DFT results

amorphous InGaZnO₄, O atom (bonded to 2 In and 1 Zn; 3.57 Å from the defect) at interstitial H (charge +1; as a hydroxyl; nearest metals In at 2.5 Å, Zn at 2.5 Å, Zn at 2.5 Å, Ga at 2.8 Å and Zn at 3.1 Å) / r²SCAN (remark: not checked against measurements; a learned potential made the glass; without the cell's charged background, about 0.2 eV higher per unit of positive charge; with the core hole its sign may differ) / initial-state ΔBE(O 1s) vs. the O mean in the defect-free film: -0.73 eV / initial-state ΔBE(O 1s) vs. the same atom without the defect: 0.05 eV
amorphous In-Ga oxide (In:Ga = 1:2), O atom (bonded to 3 Ga; to 1 In and 3 Ga without the defect; 2.49 Å from the defect) at an O vacancy (charge +2; the missing O was bonded to 3 Ga; nearest metals Ga at 2.2 Å, Ga at 2.6 Å, Ga at 2.6 Å, Ga at 3.1 Å and Ga at 3.2 Å) / r²SCAN (remark: not checked against measurements; a learned potential made the glass; includes a lasting rearrangement of the glass; without the cell's charged background, about 0.2 eV higher per unit of positive charge; with the core hole its sign may differ) / initial-state ΔBE(O 1s) vs. the O mean in the defect-free film: 0.22 eV / initial-state ΔBE(O 1s) vs. the same atom without the defect: 0.56 eV
amorphous ternary oxide containing indium and gallium in a mole ratio of 2 to 1, O atom (bonded to 2 In and 1 Ga; to 3 In and 1 Ga without the defect; 2.55 Å from the defect) at interstitial H (charge -1; as H on metal; nearest metals In at 1.7 Å, In at 2.7 Å, In at 2.9 Å, In at 3.3 Å and In at 3.4 Å) / r²SCAN (remark: not checked against measurements; a learned potential made the glass; usually not the lowest form at this charge; includes a lasting rearrangement of the glass; without the cell's charged background, about 0.2 eV higher per unit of positive charge; with the core hole its sign may differ) / initial-state ΔBE(O 1s) vs. the O mean in the defect-free film: -0.19 eV / initial-state ΔBE(O 1s) vs. the same atom without the defect: -0.17 eV
amorphous In-Ga-Zn-O (In:Ga:Zn = 2:1:2), O atom (bonded to 1 In, 1 Ga and 1 Zn; 3.31 Å from the defect) at interstitial H (charge +1; as a hydroxyl; nearest metals Ga at 2.5 Å, Ga at 2.5 Å, Zn at 2.6 Å, In at 2.7 Å and In at 2.7 Å) / r²SCAN (remark: not checked against measurements; a learned potential made the glass; includes a lasting rearrangement of the glass; without the cell's charged background, about 0.2 eV higher per unit of positive charge; with the core hole its sign may differ) / initial-state ΔBE(O 1s) vs. the O mean in the defect-free film: -0.27 eV / initial-state ΔBE(O 1s) vs. the same atom without the defect: -0.06 eV
amorphous ternary oxide containing indium and zinc in a mole ratio of 5 to 1, O atom (bonded to 3 In; to 4 In without the defect; 2.61 Å from the defect) at an O vacancy (charge +2; the missing O was bonded to 4 In; nearest metals In at 2.2 Å, In at 2.2 Å, In at 2.4 Å, In at 2.4 Å and In at 3.0 Å) / r²SCAN (remark: not checked against measurements; a learned potential made the glass; without the cell's charged background, about 0.2 eV higher per unit of positive charge; with the core hole its sign may differ) / initial-state ΔBE(O 1s) vs. the O mean in the defect-free film: 0.20 eV / initial-state ΔBE(O 1s) vs. the same atom without the defect: 0.29 eV
amorphous In-Ga-Zn-O (In:Ga:Zn = 2:1:3), O atom (bonded to 3 In and 1 Zn; to 3 In without the defect; 3.67 Å from the defect) at interstitial H (charge +1; as a hydroxyl; nearest metals Zn at 2.5 Å, Zn at 2.5 Å, Zn at 2.6 Å, In at 2.7 Å and In at 3.2 Å) / r²SCAN (remark: not checked against measurements; a learned potential made the glass; includes a lasting rearrangement of the glass; without the cell's charged background, about 0.2 eV higher per unit of positive charge; with the core hole its sign may differ) / initial-state ΔBE(O 1s) vs. the O mean in the defect-free film: 0.23 eV / initial-state ΔBE(O 1s) vs. the same atom without the defect: 0.74 eV
amorphous ternary oxide containing gallium and zinc in a mole ratio of 1 to 1, O atom (bonded to 2 Ga and 1 Zn; to 1 Ga and 2 Zn without the defect; 1.81 Å from the defect) at an O vacancy with one H 2.8 Å away (charge -1; as H on metal; the missing O was bonded to 2 Ga and 1 Zn; the metals nearest to the vacant site are Ga at 1.5 Å, Zn at 1.9 Å, Ga at 2.1 Å, Zn at 3.3 Å and Ga at 3.4 Å) / r²SCAN (remark: not checked against measurements; a learned potential made the glass; metals trap two of the electrons; without the cell's charged background, about 0.2 eV higher per unit of positive charge; with the core hole its sign may differ) / initial-state ΔBE(O 1s) vs. the O mean in the defect-free film: -0.29 eV / initial-state ΔBE(O 1s) vs. the same atom without the defect: 0.49 eV
amorphous In-Ga-Zn oxide (In:Ga:Zn = 3:2:1), O atom (bonded to 1 In and 2 Ga; 1.68 Å from the defect) at an O vacancy holding two H (charge +2; as one H on metal and a hydroxyl; the missing O was bonded to 3 In and 1 Ga; nearest metals In at 2.1 Å, In at 2.2 Å, Ga at 2.4 Å, In at 2.4 Å and Ga at 3.7 Å) / r²SCAN (remark: not checked against measurements; a learned potential made the glass; without the cell's charged background, about 0.2 eV higher per unit of positive charge; with the core hole its sign may differ) / initial-state ΔBE(O 1s) vs. the O mean in the defect-free film: 0.16 eV / initial-state ΔBE(O 1s) vs. the same atom without the defect: 0.21 eV
amorphous In-Zn oxide (In:Zn = 1:3), O atom (neighbours Zn at 1.86 Å (which has 4 O), Zn at 1.91 Å (5 O), In at 2.04 Å (5 O); H at 2.17 Å; 2.16 Å from the defect) at an O vacancy with one H 2.5 Å away (charge -1; as H on metal; the missing O was bonded to 1 In and 3 Zn; the metals nearest to the vacant site are Zn at 1.5 Å, Zn at 1.7 Å, In at 2.1 Å, Zn at 2.1 Å and Zn at 3.1 Å) / r²SCAN (remark: not checked against measurements; a learned potential made the glass; it may ionize in a larger cell; metals trap two of the electrons, and in HSE06 such forms are almost never as stable as charge +1; without the cell's charged background, about 0.2 eV higher per unit of positive charge; with the core hole its sign may differ) / initial-state ΔBE(O 1s) vs. the O mean in the defect-free film: -0.76 eV / initial-state ΔBE(O 1s) vs. the same atom without the defect: -0.96 eV
amorphous In-Ga-Zn-O (In:Ga:Zn = 1:1:4), O atom (bonded to 1 Ga and 3 Zn; 3.12 Å from the defect) at an O vacancy (charge 0; the missing O was bonded to 1 In and 3 Zn; nearest metals Zn at 1.5 Å, Zn at 1.6 Å, Zn at 1.6 Å, In at 2.4 Å and Zn at 3.6 Å) / r²SCAN (remark: not checked against measurements; a learned potential made the glass; with the core hole its sign may differ) / initial-state ΔBE(O 1s) vs. the O mean in the defect-free film: 0.34 eV / initial-state ΔBE(O 1s) vs. the same atom without the defect: 0.02 eV
amorphous In-Ga-Zn-O (In:Ga:Zn = 1:3:6), O atom (bonded to 1 Ga and 3 Zn; 3.52 Å from the defect) at interstitial H (charge -1; as H on metal; nearest metals Zn at 1.7 Å, Ga at 1.7 Å, Zn at 2.5 Å, Zn at 2.9 Å and Zn at 3.1 Å) / r²SCAN (remark: not checked against measurements; a learned potential made the glass; usually not the lowest form at this charge; without the cell's charged background, about 0.2 eV higher per unit of positive charge; with the core hole its sign may differ) / initial-state ΔBE(O 1s) vs. the O mean in the defect-free film: 0.02 eV / initial-state ΔBE(O 1s) vs. the same atom without the defect: -0.01 eV
amorphous ternary oxide containing gallium and zinc in a mole ratio of 2 to 1, O atom (bonded to 3 Ga; 3.67 Å from the defect) at interstitial H (charge -1; as H on metal; nearest metals Ga at 1.6 Å, Zn at 1.8 Å, Ga at 3.0 Å, Ga at 3.1 Å and Ga at 3.2 Å) / r²SCAN (remark: not checked against measurements; a learned potential made the glass; usually not the lowest form at this charge; includes a lasting rearrangement of the glass; without the cell's charged background, about 0.2 eV higher per unit of positive charge; with the core hole its sign may differ) / initial-state ΔBE(O 1s) vs. the O mean in the defect-free film: 0.23 eV / initial-state ΔBE(O 1s) vs. the same atom without the defect: 0.01 eV
amorphous In-Ga-Zn-O (In:Ga:Zn = 2:3:1), O atom (bonded to 2 In and 1 Ga; to 3 In and 1 Ga without the defect; 2.51 Å from the defect) at interstitial H (charge -1; as a hydroxyl; nearest metals Ga at 2.4 Å, Ga at 2.5 Å, In at 2.6 Å, Ga at 2.7 Å and In at 2.9 Å) / r²SCAN (remark: not checked against measurements; a learned potential made the glass; it may ionize in a larger cell; metals trap two of the electrons, and in HSE06 such forms are almost never as stable as charge +1; without the cell's charged background, about 0.2 eV higher per unit of positive charge; with the core hole its sign may differ) / initial-state ΔBE(O 1s) vs. the O mean in the defect-free film: -0.25 eV / initial-state ΔBE(O 1s) vs. the same atom without the defect: -0.18 eV
amorphous In-Ga-Zn-O (In:Ga:Zn = 5:1:6), O atom (bonded to 4 Zn; 2.72 Å from the defect) at interstitial H (charge -1; as a hydroxyl; nearest metals Zn at 2.4 Å, In at 2.4 Å, Zn at 2.4 Å, In at 2.5 Å and Zn at 2.9 Å) / r²SCAN (remark: not checked against measurements; a learned potential made the glass; the structure isn't a minimum in HSE06; it may ionize in a larger cell; metals trap two of the electrons, and in HSE06 such forms are almost never as stable as charge +1; without the cell's charged background, about 0.2 eV higher per unit of positive charge; with the core hole its sign may differ) / initial-state ΔBE(O 1s) vs. the O mean in the defect-free film: -0.17 eV / initial-state ΔBE(O 1s) vs. the same atom without the defect: -0.03 eV
amorphous In-Ga-Zn-O (In:Ga:Zn = 5:1:3), O atom (bonded to 3 In; to 4 In without the defect; 1.81 Å from the defect) at an O vacancy (charge +2; the missing O was bonded to 2 In and 1 Ga; nearest metals In at 1.4 Å, In at 2.5 Å, Zn at 2.9 Å, Ga at 3.0 Å and Zn at 3.3 Å) / r²SCAN (remark: not checked against measurements; a learned potential made the glass; includes a lasting rearrangement of the glass; without the cell's charged background, about 0.2 eV higher per unit of positive charge; with the core hole its sign may differ) / initial-state ΔBE(O 1s) vs. the O mean in the defect-free film: -0.40 eV / initial-state ΔBE(O 1s) vs. the same atom without the defect: -0.32 eV
amorphous ternary oxide containing gallium and zinc in a mole ratio of 5 to 1, O atom (bonded to 3 Ga and 1 Zn; 3.89 Å from the defect) at interstitial H (charge -1; as H on metal; nearest metals Ga at 1.5 Å, Ga at 2.7 Å, Ga at 2.8 Å, Ga at 3.2 Å and Zn at 3.4 Å) / r²SCAN (remark: not checked against measurements; a learned potential made the glass; usually not the lowest form at this charge; without the cell's charged background, about 0.2 eV higher per unit of positive charge; with the core hole its sign may differ) / initial-state ΔBE(O 1s) vs. the O mean in the defect-free film: -0.10 eV / initial-state ΔBE(O 1s) vs. the same atom without the defect: 0.07 eV
amorphous ternary oxide containing indium and zinc in a mole ratio of 2 to 1, O atom (bonded to 3 In; to 2 In and 1 Zn without the defect; 2.02 Å from the defect) at interstitial H (charge +1; as a hydroxyl; nearest metals In at 2.6 Å, Zn at 2.6 Å, In at 2.7 Å, In at 2.7 Å and In at 3.0 Å) / r²SCAN (remark: not checked against measurements; a learned potential made the glass; includes a lasting rearrangement of the glass; without the cell's charged background, about 0.2 eV higher per unit of positive charge; with the core hole its sign may differ) / initial-state ΔBE(O 1s) vs. the O mean in the defect-free film: -0.35 eV / initial-state ΔBE(O 1s) vs. the same atom without the defect: -0.16 eV
amorphous In-Ga-Zn-O (In:Ga:Zn = 1:3:2), O atom (bonded to 1 In, 2 Ga and 1 Zn; to 1 In and 2 Ga without the defect; 3.36 Å from the defect) at an O vacancy (charge +2; the missing O was bonded to 3 Ga; nearest metals Ga at 1.9 Å, Ga at 2.1 Å, Ga at 2.4 Å, Ga at 3.3 Å and Ga at 3.3 Å) / r²SCAN (remark: not checked against measurements; a learned potential made the glass; includes a lasting rearrangement of the glass; without the cell's charged background, about 0.2 eV higher per unit of positive charge; with the core hole its sign may differ) / initial-state ΔBE(O 1s) vs. the O mean in the defect-free film: 0.92 eV / initial-state ΔBE(O 1s) vs. the same atom without the defect: 0.59 eV
amorphous In-Ga-Zn-O (In:Ga:Zn = 1:4:1), O atom (of a hydroxyl; neighbours Ga at 2.06 Å (which has 5 O), In at 2.12 Å (5 O); H at 0.993 Å; 0.99 Å from the defect) at interstitial H (charge -1; as a hydroxyl; nearest metals Ga at 2.4 Å, In at 2.4 Å, Ga at 2.5 Å, Zn at 2.6 Å and Ga at 2.7 Å) / r²SCAN (remark: not checked against measurements; a learned potential made the glass; metals trap two of the electrons, and in HSE06 such forms are almost never as stable as charge +1; without the cell's charged background, about 0.2 eV higher per unit of positive charge; with the core hole its sign may differ) / initial-state ΔBE(O 1s) vs. the O mean in the defect-free film: 0.12 eV / initial-state ΔBE(O 1s) vs. the same atom without the defect: 0.61 eV
amorphous In-Ga-Zn-O (In:Ga:Zn = 2:1:1), O atom (neighbours Ga at 1.90 Å (which has 4 O), In at 2.11 Å (5 O), In at 2.21 Å (6 O), Zn at 2.25 Å (5 O); 3.72 Å from the defect) at an O vacancy (charge 0; the missing O was bonded to 2 In, 1 Ga and 1 Zn; nearest metals Ga at 2.2 Å, Zn at 2.2 Å, In at 2.3 Å, In at 2.6 Å and In at 3.0 Å) / r²SCAN (remark: not checked against measurements; a learned potential made the glass; includes a lasting rearrangement of the glass; with the core hole its sign may differ) / initial-state ΔBE(O 1s) vs. the O mean in the defect-free film: 0.75 eV / initial-state ΔBE(O 1s) vs. the same atom without the defect: 0.96 eV
amorphous Ga₂O₃, O atom (bonded to 3 Ga; 2.54 Å from the defect) at an O vacancy (charge +2; the missing O was bonded to 4 Ga; nearest metals Ga at 2.0 Å, Ga at 2.1 Å, Ga at 2.5 Å, Ga at 2.7 Å and Ga at 3.1 Å) / r²SCAN (remark: not checked against measurements; a learned potential made the glass; without the cell's charged background, about 0.2 eV higher per unit of positive charge; with the core hole its sign may differ) / initial-state ΔBE(O 1s) vs. the O mean in the defect-free film: 0.34 eV / initial-state ΔBE(O 1s) vs. the same atom without the defect: 0.39 eV
amorphous In-Ga-Zn-O (In:Ga:Zn = 4:1:1), O atom (bonded to 4 In; 2.76 Å from the defect) at an O vacancy (charge 0; the missing O was bonded to 3 In; nearest metals In at 1.5 Å, In at 2.3 Å, In at 2.8 Å, In at 3.8 Å and In at 3.9 Å) / r²SCAN (remark: not checked against measurements; a learned potential made the glass; includes a lasting rearrangement of the glass; with the core hole its sign may differ) / initial-state ΔBE(O 1s) vs. the O mean in the defect-free film: -0.27 eV / initial-state ΔBE(O 1s) vs. the same atom without the defect: 0.11 eV
amorphous ternary oxide containing indium and gallium in a mole ratio of 1 to 5, O atom (bonded to 3 Ga; 3.23 Å from the defect) at an O vacancy with two H 4.0 and 5.8 Å away (charge +2; as one H on metal and a hydroxyl; the missing O was bonded to 3 Ga; the metals nearest to the vacant site are Ga at 2.1 Å, Ga at 2.2 Å, Ga at 2.6 Å, Ga at 2.8 Å and Ga at 3.0 Å) / r²SCAN (remark: not checked against measurements; a learned potential made the glass; includes a lasting rearrangement of the glass; without the cell's charged background, about 0.2 eV higher per unit of positive charge; with the core hole its sign may differ) / initial-state ΔBE(O 1s) vs. the O mean in the defect-free film: 0.37 eV / initial-state ΔBE(O 1s) vs. the same atom without the defect: -0.19 eV
amorphous In-Ga-Zn-O (In:Ga:Zn = 1:2:1), O atom (bonded to 1 In and 2 Zn; 3.13 Å from the defect) at interstitial H (charge -1; as H on metal; nearest metals Ga at 1.6 Å, Ga at 2.7 Å, Ga at 2.9 Å, Zn at 3.2 Å and Zn at 3.4 Å) / r²SCAN (remark: not checked against measurements; a learned potential made the glass; usually not the lowest form at this charge; without the cell's charged background, about 0.2 eV higher per unit of positive charge; with the core hole its sign may differ) / initial-state ΔBE(O 1s) vs. the O mean in the defect-free film: -0.17 eV / initial-state ΔBE(O 1s) vs. the same atom without the defect: 0.10 eV
amorphous ternary oxide containing indium and zinc in a mole ratio of 1 to 1, O atom (bonded to 3 In and 1 Zn; 2.94 Å from the defect) at an O vacancy holding one H (charge +1; as H on metal; the missing O was bonded to 2 In and 2 Zn; nearest metals Zn at 1.9 Å, In at 2.1 Å, In at 2.2 Å, Zn at 2.3 Å and Zn at 3.0 Å) / r²SCAN (remark: not checked against measurements; a learned potential made the glass; without the cell's charged background, about 0.2 eV higher per unit of positive charge; with the core hole its sign may differ) / initial-state ΔBE(O 1s) vs. the O mean in the defect-free film: 0.06 eV / initial-state ΔBE(O 1s) vs. the same atom without the defect: 0.09 eV
amorphous In-Ga oxide (In:Ga = 3:1), O atom (bonded to 4 In; 2.65 Å from the defect) at an O vacancy holding two H (charge 0; as two H on metals; the missing O was bonded to 4 In; nearest metals In at 2.2 Å, In at 2.2 Å, In at 2.2 Å, In at 2.4 Å and In at 3.7 Å) / r²SCAN (remark: not checked against measurements; a learned potential made the glass; with the core hole its sign may differ) / initial-state ΔBE(O 1s) vs. the O mean in the defect-free film: 0.31 eV / initial-state ΔBE(O 1s) vs. the same atom without the defect: -0.15 eV
amorphous ternary oxide containing indium and zinc in a mole ratio of 1 to 2, O atom (bonded to 2 In and 2 Zn; 3.70 Å from the defect) at an O vacancy with one H 4.2 Å away (charge -1; as H on metal; the missing O was bonded to 2 In and 2 Zn; the metals nearest to the vacant site are In at 1.6 Å, Zn at 2.0 Å, Zn at 2.5 Å, In at 3.1 Å and Zn at 3.3 Å) / r²SCAN (remark: not checked against measurements; a learned potential made the glass; it may ionize in a larger cell; metals trap two of the electrons, and in HSE06 such forms are almost never as stable as charge +1; without the cell's charged background, about 0.2 eV higher per unit of positive charge; with the core hole its sign may differ) / initial-state ΔBE(O 1s) vs. the O mean in the defect-free film: -0.15 eV / initial-state ΔBE(O 1s) vs. the same atom without the defect: 0.10 eV
amorphous ternary oxide containing gallium and zinc in a mole ratio of 1 to 2, O atom (bonded to 1 Ga and 2 Zn; 3.73 Å from the defect) at an O vacancy (charge +2; the missing O was bonded to 1 Ga and 2 Zn; nearest metals Ga at 1.9 Å, Zn at 2.6 Å, Zn at 3.0 Å, Ga at 3.0 Å and Zn at 3.6 Å) / r²SCAN (remark: not checked against measurements; a learned potential made the glass; without the cell's charged background, about 0.2 eV higher per unit of positive charge; with the core hole its sign may differ) / initial-state ΔBE(O 1s) vs. the O mean in the defect-free film: -0.27 eV / initial-state ΔBE(O 1s) vs. the same atom without the defect: -0.23 eV
amorphous In-Ga-Zn oxide (In:Ga:Zn = 3:1:1), O atom (neighbours Zn at 1.96 Å (which has 4 O), Zn at 2.05 Å (4 O), In at 2.15 Å (6 O), In at 2.21 Å (6 O)), defect-free, quenched sample 5 / r²SCAN (remark: not checked against measurements; a learned potential made the glass) / initial-state ΔBE(O 1s) vs. the O mean in the defect-free film: -0.39 eV
amorphous In-Ga-Zn oxide (In:Ga:Zn = 3:1:2), O atom (bonded to 4 In; 2.78 Å from the defect) at an O vacancy holding two H (charge +2; as one H on metal and a hydroxyl; the missing O was bonded to 4 In; nearest metals In at 2.1 Å, In at 2.3 Å, In at 2.3 Å, In at 2.6 Å and Ga at 3.5 Å) / r²SCAN (remark: not checked against measurements; a learned potential made the glass; without the cell's charged background, about 0.2 eV higher per unit of positive charge; with the core hole its sign may differ) / initial-state ΔBE(O 1s) vs. the O mean in the defect-free film: 0.13 eV / initial-state ΔBE(O 1s) vs. the same atom without the defect: 0.30 eV
amorphous ternary oxide containing gallium and zinc in a mole ratio of 1 to 5, O atom (bonded to 4 Zn; 2.90 Å from the defect) at an O vacancy holding two H (charge 0; as two H on metals; the missing O was bonded to 1 Ga and 3 Zn; nearest metals Ga at 1.8 Å, Zn at 2.0 Å, Zn at 2.7 Å, Zn at 2.8 Å and Zn at 3.1 Å) / r²SCAN (remark: not checked against measurements; a learned potential made the glass; with the core hole its sign may differ) / initial-state ΔBE(O 1s) vs. the O mean in the defect-free film: -0.50 eV / initial-state ΔBE(O 1s) vs. the same atom without the defect: -0.14 eV